According to PW6B95-D3(BJ)//ωB97X-D3(BJ), the reaction of Nb(CH₃O)₅ with Si₂H₆ to form Nb(CH₃O)₄(SiH₃) and SiH₃OCH₃ in the gas phase (remark: not checked against measurements) has an enthalpy change from reactants to products at 298 K of 22.8 kJ mol⁻¹.

According to PW6B95-D3(BJ)//ωB97X-D3(BJ), the gas-phase oxidative addition Ir(hfac)(CO) + NH3 → IrH(hfac)(NH2)(CO) (hfac: hexafluoroacetylacetonate) (remark: the same calculation in ωB97M-V missed its lab check on transition metals' reaction enthalpies; a species has a lower, rearranged form) has an enthalpy change from reactants to products at 298 K of -128.7 kJ mol⁻¹.

According to PBE0-D3(BJ)//ωB97X-D3(BJ), the gas-phase reaction C6H5NH2 + SiF(OSiH3)3 → HF + Si(OSiH3)3(NHC6H5) (second reactant: a molecular model of a fluoride; surface modeled: silica) (remark: not checked against measurements) has an enthalpy change from reactants to products at 298 K of 69.0 kJ mol⁻¹.

At the PBE0-D3(BJ)//ωB97X-D3(BJ) level, the gas-phase ligand exchange AlH(CH3)2 + AlH3 → AlH2(CH3) + AlH2(CH3) (remark: not checked against measurements) shows an enthalpy change from reactants to products at 298 K of -0.3 kJ mol⁻¹.

At the ωB97M-V//ωB97X-D3(BJ) level, Nb(CH₃)₃Cl₂ + Si₂H₆ → NbH(CH₃)₃Cl + SiH₃SiH₂Cl (gas-phase ligand exchange) (remark: not checked against measurements) shows an enthalpy change from reactants to products at 298 K of 74.9 kJ mol⁻¹, a Gibbs free energy of reaction at 100 °C and 1 bar of 65.7 kJ mol⁻¹, a Gibbs free energy of reaction at 200 °C and 1 bar of 62.4 kJ mol⁻¹, a Gibbs free energy of reaction at 300 °C and 1 bar of 58.8 kJ mol⁻¹ and a Gibbs free energy of reaction at 400 °C and 1 bar of 55.1 kJ mol⁻¹.

At the ωB97M-V//PBE0-D3(BJ) level, the gas-phase reaction Mg(NHMe)2 → MgH(NHMe) + HN=CH2 (remark: not checked against measurements) shows a reaction enthalpy change, ΔH_rxn (298 K) of 144.4 kJ mol⁻¹, a ΔG_rxn at 298 K and 1 bar of 100 kJ mol⁻¹, a ΔG_rxn at 500 K and 1 bar of 67 kJ mol⁻¹ and a ΔG_rxn at 700 K and 1 bar of 35 kJ mol⁻¹.

At the CCSD(T)//PBE0-D3(BJ) level, the gas-phase reaction GaMe3 + NH3 → GaMe2(NH2) + CH4 (remark: not checked against measurements) shows a reaction enthalpy change, ΔH_rxn (298 K) of -67.1 kJ mol⁻¹.

At the r²SCAN-D4//PBE0-D3(BJ) level, the gas-phase reaction S(OiPr)2 → SH(OiPr) + Me2CO (remark: not checked against measurements) shows a reaction enthalpy change, ΔH_rxn (298 K) of 6.4 kJ mol⁻¹.

At the PBE0-D3(BJ) level, the gas-phase reaction CH3C(CH2)CH3 → CH3C(CH2)CH2 + H shows a molar enthalpy of reaction at 298 K of 355.5 kJ mol⁻¹ and an entropy change of the reaction at 298 K and 1 bar of 137 J/(mol K).

According to r²SCAN-D4//PBE0-D3(BJ), the gas-phase reaction TiF4 + H2O → TiF3(OH) + HF (remark: not checked against measurements) has a reaction enthalpy change, ΔH_rxn (298 K) of 43.1 kJ mol⁻¹.

At the ωB97M-V//PBE0-D3(BJ) level, the gas-phase reaction Al(CH3)F2 → AlF2 + CH3 (remark: not checked against measurements) shows a molar enthalpy of reaction at 298 K of 366.4 kJ mol⁻¹.

According to PW6B95-D3(BJ)//ωB97X-D3(BJ), the gas-phase oxygen transfer Ni(CO)3 + N2O → NiO(CO)3 + N2 (remark: the same calculation in ωB97M-V missed its lab check on transition metals' reaction enthalpies; a species has a lower, rearranged form) has an enthalpy change from reactants to products at 298 K of 0.9 kJ mol⁻¹.